Computed values

Compound; Symmetry; Case; Theory; Remark; Directionally averaged hole effective mass (harmonic mean) [m₀]
Mg3V2Se8; R-3m; -; DFT (r2SCAN); -; 0.440
HfV2WO10; P4, #75; under 10 GPa pressure; DFT (PBEsol); doubtful; 0.565
Ir2Sn2SeS; Pc, #7; +2.4% (010) biaxial strain, out-of-plane dimension fixed; DFT (r2SCAN); doubtful; 0.299
Zr3TiS8; P-43m, #215; -; WC; doubtful; 0.869
Si4GeSSe9; Cm, #8; -; AK13; -; 0.568
C22H15F2O6P; P1; -; PBEsol+D3(BJ); doubtful; 2.946
Li2Si3O7; Pbcm, #57; uniaxial [100] strain of -0.8%; hybrid DFT (HSE06); doubtful; 4.493
NaBrF; I4/mmm, #139; cell parameters taken from NaClF; DFT (PBEsol); -; 0.968
InAlSb2; R3m; -1% biaxial strain in the (0001) plane; mBJ; -; 0.159
C12H12N2S2; P-1, #2; under 3 GPa pressure; DFT (LDA); -; 1.371
In4AlP3As2; Imm2; -; DFT (LDA); -; 0.315
C3Cl6; P-1; -; SOGGA; doubtful; 3.991